First-principles data

- GeBi2Se4 [R-3m], neutral Se-on-Bi antisite, under +0.8% of biaxial strain in the (0001) plane (on the ordered crystal's own axes), 28-atom cell: DFT (PBEsol) average displacement of first-nearest-neighbor atoms away from the defect site -0.140 Å, greatest distance moved by any host atom 0.183 Å